Relaxed structures from a DFT study of H2 adsorbed on Si-terminated tetragonal WSi2(112) precovered with 8.0 Cl per nm²

They can include metastable forms and reference structures, such as a clean host or a free molecule. Learned potentials proposed many of the starting structures, and made any amorphous part.

A slab (Cl10H2Si60W24), relaxed in rev-vdW-DF2 with the first 48 atoms held:
96
Lattice="12.8777 0 0 -3.2607 9.6582 0 0 0 25" pbc="T T F"
Si 3.079 3.092 6
Si 9.518 3.092 6
Si -0.154 6.311 6
Si 6.285 6.311 6
Si 3.051 9.531 6
Si 9.49 9.531 6
Si 5.51 2.3 6.67
Si 11.949 2.3 6.67
Si 2.276 5.519 6.67
Si 8.715 5.519 6.67
Si -0.957 8.739 6.67
Si 5.482 8.739 6.67
W 1.479 1.485 7.322
W 7.918 1.485 7.322
W 4.685 4.705 7.322
W 11.124 4.705 7.322
W 1.451 7.924 7.322
W 7.89 7.924 7.322
Si 3.887 0.671 7.973
Si 10.326 0.671 7.973
Si 0.654 3.89 7.973
Si 7.093 3.89 7.973
Si 3.86 7.109 7.973
Si 10.299 7.109 7.973
Si 3.085 3.098 8.643
Si 9.524 3.098 8.643
Si -0.148 6.317 8.643
Si 6.29 6.317 8.643
Si 3.057 9.537 8.643
Si 9.496 9.537 8.643
W 5.493 2.283 9.294
W 11.932 2.283 9.294
W 2.26 5.503 9.294
W 8.699 5.503 9.294
W -0.973 8.722 9.294
W 5.465 8.722 9.294
Si 1.462 1.468 9.946
Si 7.901 1.468 9.946
Si 4.668 4.688 9.946
Si 11.107 4.688 9.946
Si 1.435 7.907 9.946
Si 7.874 7.907 9.946
Si 3.893 0.676 10.616
Si 10.332 0.676 10.616
Si 0.66 3.896 10.616
Si 7.099 3.896 10.616
Si 3.866 7.115 10.616
Si 10.304 7.115 10.616
W 3.067 3.082 11.218
W -0.152 6.309 11.245
W 9.501 9.532 11.249
W 9.514 3.103 11.272
W 6.271 6.314 11.255
W 3.045 9.515 11.26
Si 11.903 2.318 11.893
Si 2.329 5.46 11.883
Si 8.725 5.485 11.915
Si -0.946 8.71 11.912
Si 5.474 8.737 11.889
Si 5.471 2.335 12.026
Si 11.141 4.728 12.587
Si 7.875 1.488 12.684
Si 7.856 7.914 12.739
Si 1.405 8.016 12.676
Si 1.441 1.465 12.762
Si 4.646 4.656 12.845
W 10.361 0.708 13.141
W 0.646 3.899 13.146
W 3.882 0.721 13.214
W 7.173 3.949 13.208
W 10.334 7.136 13.162
W 3.906 7.154 13.211
Si 6.233 6.338 13.805
Si 9.435 9.454 13.84
Si 2.983 3.164 13.859
Si 3.05 9.588 13.852
Si 1.579 6.104 14.085
Si 9.244 2.766 14.236
Si -0.649 2.13 14.487
Si -0.752 5.877 14.506
Si 8.554 5.887 14.515
Si -1.025 8.919 14.523
Si 5.444 8.994 14.517
Si 4.582 1.56 15.471
Cl 6.16 3.216 15.461
Cl 3.107 6.453 15.624
Cl 9.311 2.81 16.333
Cl -0.354 1.928 16.535
Cl -0.893 5.433 16.535
Cl 8.345 6.124 16.572
Cl 5.536 8.736 16.575
Cl -1.205 8.843 16.593
Cl 3.278 2.585 16.787
Cl 5.527 0.295 16.859
H 1.317 7.067 18.466
H 1.852 6.782 18.909

A slab (Cl10H2Si60W24), relaxed in rev-vdW-DF2 with the first 48 atoms held:
96
Lattice="12.8777 0 0 -3.2607 9.6582 0 0 0 25" pbc="T T F"
Si 3.079 3.092 6
Si 9.518 3.092 6
Si -0.154 6.311 6
Si 6.285 6.311 6
Si 3.051 9.531 6
Si 9.49 9.531 6
Si 5.51 2.3 6.67
Si 11.949 2.3 6.67
Si 2.276 5.519 6.67
Si 8.715 5.519 6.67
Si -0.957 8.739 6.67
Si 5.482 8.739 6.67
W 1.479 1.485 7.322
W 7.918 1.485 7.322
W 4.685 4.705 7.322
W 11.124 4.705 7.322
W 1.451 7.924 7.322
W 7.89 7.924 7.322
Si 3.887 0.671 7.973
Si 10.326 0.671 7.973
Si 0.654 3.89 7.973
Si 7.093 3.89 7.973
Si 3.86 7.109 7.973
Si 10.299 7.109 7.973
Si 3.085 3.098 8.643
Si 9.524 3.098 8.643
Si -0.148 6.317 8.643
Si 6.29 6.317 8.643
Si 3.057 9.537 8.643
Si 9.496 9.537 8.643
W 5.493 2.283 9.294
W 11.932 2.283 9.294
W 2.26 5.503 9.294
W 8.699 5.503 9.294
W -0.973 8.722 9.294
W 5.465 8.722 9.294
Si 1.462 1.468 9.946
Si 7.901 1.468 9.946
Si 4.668 4.688 9.946
Si 11.107 4.688 9.946
Si 1.435 7.907 9.946
Si 7.874 7.907 9.946
Si 3.893 0.676 10.616
Si 10.332 0.676 10.616
Si 0.66 3.896 10.616
Si 7.099 3.896 10.616
Si 3.866 7.115 10.616
Si 10.304 7.115 10.616
W 3.067 3.082 11.218
W -0.152 6.309 11.245
W 9.501 9.532 11.249
W 9.514 3.103 11.271
W 6.271 6.314 11.255
W 3.045 9.515 11.26
Si 11.903 2.319 11.893
Si 2.329 5.46 11.883
Si 8.725 5.485 11.915
Si -0.946 8.71 11.912
Si 5.474 8.737 11.889
Si 5.471 2.335 12.026
Si 11.141 4.728 12.587
Si 7.875 1.488 12.684
Si 7.856 7.914 12.739
Si 1.405 8.016 12.676
Si 1.441 1.465 12.762
Si 4.646 4.656 12.845
W 10.361 0.708 13.141
W 0.645 3.899 13.146
W 3.881 0.721 13.214
W 7.173 3.948 13.208
W 10.334 7.136 13.162
W 3.906 7.154 13.211
Si 6.233 6.338 13.805
Si 9.435 9.454 13.84
Si 2.983 3.164 13.859
Si 3.049 9.588 13.852
Si 1.579 6.104 14.086
Si 9.243 2.765 14.236
Si -0.65 2.13 14.487
Si -0.752 5.877 14.506
Si 8.554 5.887 14.515
Si -1.025 8.919 14.523
Si 5.443 8.995 14.517
Si 4.582 1.56 15.471
Cl 6.16 3.216 15.461
Cl 3.107 6.454 15.625
Cl 9.31 2.809 16.334
Cl -0.354 1.928 16.535
Cl -0.894 5.433 16.535
Cl 8.345 6.124 16.572
Cl 5.536 8.736 16.575
Cl -1.206 8.844 16.593
Cl 3.278 2.585 16.787
Cl 5.527 0.295 16.859
H 1.262 7.036 18.457
H 1.836 6.855 18.906

A slab (Cl10H2Si60W24), relaxed in rev-vdW-DF2 with the first 48 atoms held:
96
Lattice="12.8777 0 0 -3.2607 9.6582 0 0 0 25" pbc="T T F"
Si 3.079 3.092 6
Si 9.518 3.092 6
Si -0.154 6.311 6
Si 6.285 6.311 6
Si 3.051 9.531 6
Si 9.49 9.531 6
Si 5.51 2.3 6.67
Si 11.949 2.3 6.67
Si 2.276 5.519 6.67
Si 8.715 5.519 6.67
Si -0.957 8.739 6.67
Si 5.482 8.739 6.67
W 1.479 1.485 7.322
W 7.918 1.485 7.322
W 4.685 4.705 7.322
W 11.124 4.705 7.322
W 1.451 7.924 7.322
W 7.89 7.924 7.322
Si 3.887 0.671 7.973
Si 10.326 0.671 7.973
Si 0.654 3.89 7.973
Si 7.093 3.89 7.973
Si 3.86 7.109 7.973
Si 10.299 7.109 7.973
Si 3.085 3.098 8.643
Si 9.524 3.098 8.643
Si -0.148 6.317 8.643
Si 6.29 6.317 8.643
Si 3.057 9.537 8.643
Si 9.496 9.537 8.643
W 5.493 2.283 9.294
W 11.932 2.283 9.294
W 2.26 5.503 9.294
W 8.699 5.503 9.294
W -0.973 8.722 9.294
W 5.465 8.722 9.294
Si 1.462 1.468 9.946
Si 7.901 1.468 9.946
Si 4.668 4.688 9.946
Si 11.107 4.688 9.946
Si 1.435 7.907 9.946
Si 7.874 7.907 9.946
Si 3.893 0.676 10.616
Si 10.332 0.676 10.616
Si 0.66 3.896 10.616
Si 7.099 3.896 10.616
Si 3.866 7.115 10.616
Si 10.304 7.115 10.616
W 3.071 3.091 11.24
W 9.51 3.086 11.248
W 3.043 9.527 11.245
W -0.146 6.312 11.288
W 6.284 6.301 11.277
W 9.48 9.526 11.262
Si 5.494 2.264 11.911
Si 11.874 2.326 11.912
Si -0.96 8.733 11.888
Si 5.436 8.74 11.912
Si 2.276 5.497 12.023
Si 8.731 5.456 12.076
Si 7.887 1.471 12.507
Si 11.144 4.74 12.638
Si 1.469 7.92 12.618
Si 1.435 1.44 12.72
Si 4.636 4.694 12.735
Si 7.895 7.908 12.68
W 3.892 0.704 13.148
W 10.324 0.714 13.165
W 7.11 3.843 13.217
W 0.655 3.855 13.179
W 3.912 7.196 13.228
W 10.347 7.18 13.177
Si 2.986 3.068 13.817
Si -0.193 6.441 13.846
Si 6.264 6.363 13.798
Si 9.425 9.485 13.841
Si 2.588 9.205 14.321
Si 8.95 2.459 14.405
Si -0.703 2.161 14.516
Si 5.242 2.657 14.537
Si 5.707 8.71 14.542
Si -1.051 9.036 14.533
Si 1.28 5.147 15.161
Si 7.759 5.144 15.174
Cl 3.22 6.136 15.46
Cl 9.633 6.25 15.452
Cl 2.485 9.152 16.416
Cl 8.82 2.361 16.499
Cl -0.644 1.936 16.586
Cl 4.916 2.75 16.598
Cl 5.871 8.516 16.604
Cl -1.179 8.904 16.61
Cl 0.715 5.091 17.135
Cl 7.115 5.288 17.114
H 2.353 1.907 18.515
H 2.173 2.286 19.138

A slab (Cl10H2Si60W24), relaxed in rev-vdW-DF2 with the first 48 atoms held:
96
Lattice="12.8777 0 0 -3.2607 9.6582 0 0 0 25" pbc="T T F"
Si 3.079 3.092 6
Si 9.518 3.092 6
Si -0.154 6.311 6
Si 6.285 6.311 6
Si 3.051 9.531 6
Si 9.49 9.531 6
Si 5.51 2.3 6.67
Si 11.949 2.3 6.67
Si 2.276 5.519 6.67
Si 8.715 5.519 6.67
Si -0.957 8.739 6.67
Si 5.482 8.739 6.67
W 1.479 1.485 7.322
W 7.918 1.485 7.322
W 4.685 4.705 7.322
W 11.124 4.705 7.322
W 1.451 7.924 7.322
W 7.89 7.924 7.322
Si 3.887 0.671 7.973
Si 10.326 0.671 7.973
Si 0.654 3.89 7.973
Si 7.093 3.89 7.973
Si 3.86 7.109 7.973
Si 10.299 7.109 7.973
Si 3.085 3.098 8.643
Si 9.524 3.098 8.643
Si -0.148 6.317 8.643
Si 6.29 6.317 8.643
Si 3.057 9.537 8.643
Si 9.496 9.537 8.643
W 5.493 2.283 9.294
W 11.932 2.283 9.294
W 2.26 5.503 9.294
W 8.699 5.503 9.294
W -0.973 8.722 9.294
W 5.465 8.722 9.294
Si 1.462 1.468 9.946
Si 7.901 1.468 9.946
Si 4.668 4.688 9.946
Si 11.107 4.688 9.946
Si 1.435 7.907 9.946
Si 7.874 7.907 9.946
Si 3.893 0.676 10.616
Si 10.332 0.676 10.616
Si 0.66 3.896 10.616
Si 7.099 3.896 10.616
Si 3.866 7.115 10.616
Si 10.304 7.115 10.616
W 3.07 3.085 11.242
W -0.155 6.312 11.234
W 9.513 3.096 11.257
W 6.284 6.308 11.258
W 3.044 9.532 11.252
W 9.497 9.527 11.258
Si 11.909 2.313 11.904
Si 2.234 5.54 11.896
Si 8.71 5.471 11.921
Si -0.932 8.69 11.92
Si 5.484 8.754 11.878
Si 5.487 2.295 12.027
Si 11.124 4.708 12.524
Si 7.875 1.473 12.68
Si 4.671 4.664 12.748
Si 1.471 7.925 12.681
Si 7.863 7.9 12.737
Si 1.434 1.46 12.761
W 3.889 7.131 13.13
W 3.889 0.679 13.223
W 10.365 0.701 13.154
W 0.657 3.939 13.162
W 7.158 3.944 13.23
W 10.341 7.121 13.168
Si 3.045 3.07 13.832
Si 6.206 6.318 13.838
Si 3.056 9.474 13.851
Si 9.439 9.455 13.854
Si 9.195 2.69 14.303
Si -0.733 5.716 14.439
Si -0.603 2.141 14.516
Si 2.492 5.43 14.47
Si 8.579 5.845 14.531
Si 5.573 8.798 14.52
Si -1.016 8.855 14.521
Si 4.612 1.447 15.49
Cl 6.097 3.198 15.467
Cl 9.201 2.644 16.395
Cl -0.996 5.398 16.477
Cl 2.518 5.688 16.526
Cl -0.367 1.912 16.568
Cl 8.333 6.044 16.584
Cl 5.586 8.597 16.586
Cl -1.198 8.778 16.587
Cl 5.649 0.182 16.812
Cl 3.293 2.365 16.839
H 8.452 8.991 18.426
H 8.703 8.771 19.099

A slab (Cl10H2Si60W24), relaxed in rev-vdW-DF2 with the first 48 atoms held:
96
Lattice="12.8777 0 0 -3.2607 9.6582 0 0 0 25" pbc="T T F"
Si 3.079 3.092 6
Si 9.518 3.092 6
Si -0.154 6.311 6
Si 6.285 6.311 6
Si 3.051 9.531 6
Si 9.49 9.531 6
Si 5.51 2.3 6.67
Si 11.949 2.3 6.67
Si 2.276 5.519 6.67
Si 8.715 5.519 6.67
Si -0.957 8.739 6.67
Si 5.482 8.739 6.67
W 1.479 1.485 7.322
W 7.918 1.485 7.322
W 4.685 4.705 7.322
W 11.124 4.705 7.322
W 1.451 7.924 7.322
W 7.89 7.924 7.322
Si 3.887 0.671 7.973
Si 10.326 0.671 7.973
Si 0.654 3.89 7.973
Si 7.093 3.89 7.973
Si 3.86 7.109 7.973
Si 10.299 7.109 7.973
Si 3.085 3.098 8.643
Si 9.524 3.098 8.643
Si -0.148 6.317 8.643
Si 6.29 6.317 8.643
Si 3.057 9.537 8.643
Si 9.496 9.537 8.643
W 5.493 2.283 9.294
W 11.932 2.283 9.294
W 2.26 5.503 9.294
W 8.699 5.503 9.294
W -0.973 8.722 9.294
W 5.465 8.722 9.294
Si 1.462 1.468 9.946
Si 7.901 1.468 9.946
Si 4.668 4.688 9.946
Si 11.107 4.688 9.946
Si 1.435 7.907 9.946
Si 7.874 7.907 9.946
Si 3.893 0.676 10.616
Si 10.332 0.676 10.616
Si 0.66 3.896 10.616
Si 7.099 3.896 10.616
Si 3.866 7.115 10.616
Si 10.304 7.115 10.616
W 3.071 3.091 11.24
W 9.51 3.086 11.248
W 3.043 9.527 11.245
W -0.146 6.313 11.288
W 6.284 6.301 11.277
W 9.48 9.526 11.262
Si 5.494 2.264 11.911
Si 11.874 2.326 11.912
Si -0.96 8.733 11.888
Si 5.436 8.74 11.912
Si 2.276 5.497 12.023
Si 8.731 5.456 12.076
Si 7.887 1.471 12.507
Si 11.144 4.74 12.638
Si 1.469 7.921 12.618
Si 1.435 1.441 12.72
Si 4.636 4.694 12.735
Si 7.895 7.908 12.681
W 3.892 0.704 13.148
W 10.324 0.714 13.165
W 7.11 3.843 13.217
W 0.655 3.855 13.179
W 3.911 7.196 13.229
W 10.346 7.18 13.177
Si 2.986 3.068 13.817
Si -0.193 6.442 13.846
Si 6.264 6.363 13.798
Si 9.425 9.485 13.841
Si 2.587 9.204 14.322
Si 8.95 2.459 14.405
Si -0.704 2.162 14.516
Si 5.242 2.657 14.537
Si 5.707 8.71 14.542
Si -1.051 9.037 14.533
Si 1.278 5.147 15.161
Si 7.76 5.144 15.174
Cl 3.22 6.136 15.46
Cl 9.633 6.25 15.452
Cl 2.483 9.15 16.416
Cl 8.82 2.361 16.5
Cl -0.644 1.936 16.586
Cl 4.918 2.749 16.598
Cl 5.87 8.517 16.605
Cl -1.18 8.905 16.61
Cl 0.711 5.094 17.134
Cl 7.115 5.288 17.114
H 2.328 1.929 18.508
H 2.185 2.324 19.131

A slab (Cl10Si60W24), relaxed in rev-vdW-DF2 with the first 48 atoms held:
94
Lattice="12.8777 0 0 -3.2607 9.6582 0 0 0 25" pbc="T T F"
Si 3.079 3.092 6
Si 9.518 3.092 6
Si -0.154 6.311 6
Si 6.285 6.311 6
Si 3.051 9.531 6
Si 9.49 9.531 6
Si 5.51 2.3 6.67
Si 11.949 2.3 6.67
Si 2.276 5.519 6.67
Si 8.715 5.519 6.67
Si -0.957 8.739 6.67
Si 5.482 8.739 6.67
W 1.479 1.485 7.322
W 7.918 1.485 7.322
W 4.685 4.705 7.322
W 11.124 4.705 7.322
W 1.451 7.924 7.322
W 7.89 7.924 7.322
Si 3.887 0.671 7.973
Si 10.326 0.671 7.973
Si 0.654 3.89 7.973
Si 7.093 3.89 7.973
Si 3.86 7.109 7.973
Si 10.299 7.109 7.973
Si 3.085 3.098 8.643
Si 9.524 3.098 8.643
Si -0.148 6.317 8.643
Si 6.29 6.317 8.643
Si 3.057 9.537 8.643
Si 9.496 9.537 8.643
W 5.493 2.283 9.294
W 11.932 2.283 9.294
W 2.26 5.503 9.294
W 8.699 5.503 9.294
W -0.973 8.722 9.294
W 5.465 8.722 9.294
Si 1.462 1.468 9.946
Si 7.901 1.468 9.946
Si 4.668 4.688 9.946
Si 11.107 4.688 9.946
Si 1.435 7.907 9.946
Si 7.874 7.907 9.946
Si 3.893 0.676 10.616
Si 10.332 0.676 10.616
Si 0.66 3.896 10.616
Si 7.099 3.896 10.616
Si 3.866 7.115 10.616
Si 10.304 7.115 10.616
W 3.067 3.082 11.218
W -0.152 6.309 11.245
W 9.5 9.532 11.249
W 9.515 3.103 11.272
W 6.27 6.314 11.255
W 3.045 9.515 11.26
Si 11.903 2.319 11.893
Si 2.329 5.46 11.883
Si 8.725 5.484 11.916
Si -0.946 8.71 11.912
Si 5.474 8.736 11.889
Si 5.471 2.335 12.026
Si 11.141 4.729 12.588
Si 7.875 1.488 12.684
Si 7.856 7.914 12.74
Si 1.404 8.017 12.676
Si 1.44 1.465 12.762
Si 4.646 4.656 12.846
W 10.362 0.708 13.141
W 0.646 3.899 13.147
W 3.881 0.721 13.213
W 7.172 3.948 13.209
W 10.334 7.136 13.162
W 3.905 7.154 13.213
Si 6.233 6.337 13.805
Si 9.434 9.454 13.84
Si 2.984 3.164 13.859
Si 3.05 9.588 13.851
Si 1.578 6.104 14.086
Si 9.243 2.765 14.237
Si -0.65 2.131 14.487
Si -0.752 5.878 14.51
Si 8.555 5.886 14.516
Si -1.026 8.92 14.524
Si 5.444 8.996 14.516
Si 4.582 1.555 15.472
Cl 6.16 3.212 15.461
Cl 3.1 6.453 15.632
Cl 9.311 2.81 16.334
Cl -0.355 1.927 16.535
Cl -0.884 5.44 16.541
Cl 8.345 6.123 16.573
Cl 5.54 8.738 16.574
Cl -1.208 8.845 16.591
Cl 3.279 2.58 16.788
Cl 5.529 0.291 16.861
